Within r2SCAN+rVV10, K5PdAuO2 in P4/mmm is found to have a formation energy per atom of -0.8 eV per atom.

RbSnS3 in P-1 was studied in r2SCAN+rVV10, where its formation energy per atom equals -0.8 eV per atom.

Within r2SCAN, TiNi4Zn5 in P4/mmm is found to have a formation energy per atom of -0.2 eV per atom.

Within r2SCAN+rVV10, GeMoTe6 in C2/m is found to have a formation energy per atom of -0.1 eV per atom.

Within r2SCAN+U, VP2O6 in C2/c is found to have a formation energy per atom of -2.4 eV per atom.

Within r2SCAN, Pd3CuZn2 in P4/mmm is found to have a formation energy per atom of -0.5 eV per atom.

Within r2SCAN, GdRu2Al10 in Cmcm is found to have a formation energy per atom of -0.6 eV per atom.

Within r2SCAN+U+rVV10, TlCuFeBr5 in C2/c is found to have a formation energy per atom of -0.7 eV per atom.

Within r2SCAN, TaNb14Ir in Cmmm is found to have a formation energy per atom of -0.1 eV per atom.

Within r2SCAN, Mg6In2Al in C2/c is found to have a formation energy per atom of 0.0 eV per atom.

Within r2SCAN, La2RuCuZn in P21/m is found to have a formation energy per atom of -0.2 eV per atom.

anti-Th3P4-type Nd4Sb3 was studied in r2SCAN+rVV10, where its formation energy per atom equals -1.3 eV per atom.

Within r2SCAN, Ca2Cu2Au in C2/m is found to have a formation energy per atom of -0.3 eV per atom.

RbNaAl2Br8 in R-3 was studied in r2SCAN+rVV10, where its formation energy per atom equals -1.5 eV per atom.

Within r2SCAN+U+rVV10, KNaCo2Cl6 in C2/c is found to have a formation energy per atom of -1.4 eV per atom.

Within r2SCAN, NiAuBi in F-43m is found to have a formation energy per atom of 0.1 eV per atom.

BaLaPd4In2 in P-6m2 was studied in r2SCAN, where its formation energy per atom equals -0.8 eV per atom.

C6H12K2MnN8O16 in P-1 was studied in r2SCAN+U+rVV10, where its formation energy per atom equals -0.7 eV per atom.

Within r2SCAN, Co2PtSe4 in Fd-3m is found to have a formation energy per atom of -0.3 eV per atom.

LiSc3Pa3S8 in R-3m was studied in r2SCAN, where its formation energy per atom equals -2.0 eV per atom.

PdPt5B3 in C2/m was studied in r2SCAN, where its formation energy per atom equals -0.2 eV per atom.

Within r2SCAN, FrNbF6 in P42/mcm is found to have a formation energy per atom of -3.4 eV per atom.

Within r2SCAN, LaGa2Al2 in I4/mmm is found to have a formation energy per atom of -0.6 eV per atom.

Within r2SCAN+rVV10, Fr2Ga2SeS3 in P1 is found to have a formation energy per atom of -1.2 eV per atom.

Sr2CuO2Cl2 in I4/mmm was studied in r2SCAN+U, where its formation energy per atom equals -2.4 eV per atom.

Within r2SCAN+U, FeP3O9 in P-1 is found to have a formation energy per atom of -2.2 eV per atom.

AuInGa4 in C2/m was studied in r2SCAN, where its formation energy per atom equals 0.0 eV per atom.

Sr3AcFe2O8 in Amm2 was studied in r2SCAN+U, where its formation energy per atom equals -2.7 eV per atom.

LaAl2 in P6/mmm was studied in r2SCAN, where its formation energy per atom equals -0.5 eV per atom. When LaAl2 (Fd-3m) is measured, the formation enthalpy is -36 kcal/mol (298 K).

La7SbBr12 in R-3 was studied in r2SCAN+rVV10, where its formation energy per atom equals -2.0 eV per atom.

CaHgSn in P63mc was studied in r2SCAN, where its formation energy per atom equals -0.6 eV per atom.

Within r2SCAN, KH2PO2 in C2/c is found to have a formation energy per atom of -1.4 eV per atom.